{"formula": "Nb-Cu compound Nb5Cu", "sg": "No. 123", "xc": "PET-OMat-S (machine-learned potential)", "E_form [eV/atom]": 0.05}
{"formula": "SnAg12GeS2O16", "sg": "No. 119", "xc": "GGA-PBEsol", "E_form [eV/atom]": -0.74}
{"formula": "Sr3AsBi", "sg": "No. 59", "xc": "r2SCAN-L", "remark": "doubtful: it includes the strain energy of another functional's geometry", "E_form [eV/atom]": -1.15}
{"formula": "U-Ru-Sn compound U2Ru2Sn", "sg": "No. 127", "xc": "HSE06 hybrid DFT", "remark": "doubtful: it includes the strain energy of another functional's geometry", "E_form [eV/atom]": -0.40}
{"formula": "strontium indium oxide Sr3In4O9", "sg": "No. 155", "xc": "SevenNet-0+D3(BJ) (machine-learned potential)", "E_form [eV/atom]": -2.13}
{"formula": "Co-Cu-Ir-Al compound Co8CuIrAl10", "sg": "No. 10", "xc": "r2SCAN meta-GGA", "E_form [eV/atom]": -0.57}
{"formula": "BaAg3In4", "sg": "P4/mmm", "xc": "PET-OMAD-S (machine-learned potential)", "E_form [eV/atom]": -0.21}
{"formula": "Ca-Ir-Zn compound Ca2IrZn6", "sg": "No. 164", "xc": "DFT-LDA", "remark": "doubtful: it includes the strain energy of another functional's geometry", "E_form [eV/atom]": -0.26}